With transition-state theory on r2SCAN+rVV10, we obtain for the reaction O-[C3H9Si]* + SiH2I2 → O-SiH2I* + [C3H9Si]I at a full inhibitor layer of (dimethylamino)trimethylsilane (bound by SiMe3(NMe2) + H* → SiC3H9* + C2H7N; 0.7 per nm²) on methylated amorphous SiO₂ as a model for SiOCH, with 2.8 Si–CH₃ nm⁻² and 1.4 OH nm⁻² (1.45 nm² surface unit cell, gas-phase pressure of 10 Pa) (remark: not checked against measurements; one patch of a glass that a learned potential made; the slab may have a lower form; with estimated vibrations) a log10 of the pre-exponential factor for the reaction from the adsorbed state in s⁻¹ at 400 °C of 12.1 and a log10(k/s⁻¹) from the adsorbed state at 400 °C of -4.9. Calculations on the reaction RuO4 → RuO4* (between the inhibitors) at a full inhibitor layer of hexafluoroacetylacetone (enol) (bound by Hhfac → C5HO2F6* + ½ H2; 2.5 per nm²) on bare Ru(0001) (1.57 nm² cell, gas at 10 Pa) with transition-state theory on r2SCAN+rVV10 (remark: not checked against measurements; from a constrained structure, not a true saddle; the top may be a constrained point on the way into the layer; with estimated vibrations) yield a log10 of the pre-exponential factor for the reaction from the adsorbed state in s⁻¹ at 250 °C of 12.1 and a log10(k/s⁻¹) from the adsorbed state at 250 °C of 6.0. With transition-state theory on r2SCAN+rVV10, we obtain for the reaction MoOF4 → MoF4* + O* at a full inhibitor layer of butanethiol (bound by BuSH → C4H9* + S* + ½ H2; 2.7 per nm²), less one molecule per cell, on bare (110) face of tungsten (1.48 nm² surface unit cell, gas-phase pressure of 10 Pa) (remark: not checked against measurements; with estimated vibrations) a log10 of the pre-exponential factor for the reaction from the adsorbed state in s⁻¹ at 400 °C of 13.2 and a log10(k/s⁻¹) from the adsorbed state at 400 °C of 12.3.